Simulation summary

| Crystal | Symmetry | System | experiment | Method | Remark | Result |
|---|---|---|---|---|---|---|
| intermetallic Ag5Au5Zn2 | C2/m | - | - | r2SCAN | - | E_f -0.10 eV atom⁻¹ |
| platinum germanide Pt5Ge | C2/m | - | - | r2SCAN | - | bulk modulus K 237 GPa |
| cobalt nickel silicide CoNiSi4 | P4/mmm | - | - | r²SCAN with the coupling to phonons | - | r2SCAN electronic specific heat coefficient γ, including any spin-orbit correction 2.98 mJ/(mol K²) |
| Mn | Im-3m | (211) surface | Mn (bcc): work function = 4.1 eV | r2SCAN | - | work function 4.00 eV |
| rubidium copper telluride Rb3CuTe2 | R-3c | - | - | HSE06 | - | calculated Eg 2.80 eV |
| sodium niobium oxide NaNb3O6 | Immm | temperature: 300 | - | r2SCAN | without scattering by electrons | κL along the highest-κ direction at 300 K (r2SCAN, BTE) 8.80 W/(m·K); lattice contribution to the thermal conductivity at 300 K (directional average, single isotope per element, r2SCAN + BTE) 8.04 W/(m·K); lattice contribution to the thermal conductivity along a at 300 K (Boltzmann transport, r2SCAN functional) 8.80 W/(m·K); BTE-calculated b-direction phonon thermal conductivity κph at 300 K in r2SCAN 8.25 W/(m·K); lattice contribution to the c-axis thermal conductivity at 300 K from Boltzmann transport theory at the r2SCAN level 7.04 W/(m·K) |
| lithium metaborate | I-42d | - | LiBO2 (P21/c): density = 2.223 g/cm³ (298 K) | r2SCAN | - | mass per unit volume 2.90 g/cm³; formation energy with respect to competing phases -25 meV/atom; E_coh per atom 5.92 eV atom⁻¹ |
| BaCaCu2O4 | P4/mmm | - | - | r²SCAN+U | - | modulus of rigidity 68 GPa; elastic modulus (E) 173 GPa |
| hafnium triselenide | P21/m | - | - | HSE06+D3 | - | cell volume per atom 22.3 A^3/atom |
| intermetallic MgZrPt4 | F-43m | - | - | r2SCAN | - | modulus of rigidity 75 GPa; elastic modulus (E) 201 GPa |
| holmium zirconium oxide Ho4Zr3O12 | P-1 | - | - | BSE on r²SCAN | - | oxygen K-edge XANES linear dichroic signal 3.24 Mb; energy of the first O K-edge peak below the conduction band minimum (BSE) 0.9 eV |
| yttrium scandium nitride Y2ScN3 | P-3m1 | - | - | r2SCAN | - | κL along the highest-κ direction at 300 K (r2SCAN, BTE) 12.10 W/(m·K) |
| copper beryllium gallium sulfide CuBe2GaS4 | I-4 | - | - | r2SCAN | - | cell volume per atom 16.3 A^3/atom |
| B20 CoSi | P213 | - | - | r²SCAN, with independent particles | - | imaginary refractive index k of the film at 193 nm 2.35; Re(ñ) of the film at 193 nm 2.96; absorber thickness for OD = 3 at λ = 193 nm 43 nm |
| intermetallic Tb3Co2Zn3 | Cmcm | - | - | r2SCAN | 4f moments left out | maximum local magnetic moment 1.31 Bohr magnetons; saturation magnetisation μ_0M_s 0.00 T; spin polarization ratio at the Fermi energy (absolute value) 0.00 %; energy of the lowest non-ferromagnetic order relative to the ferromagnetic state -19 meV per magnetic atom |
| GaGeO3 | Cc | - | - | HSE06 | - | calculated Eg 2.97 eV |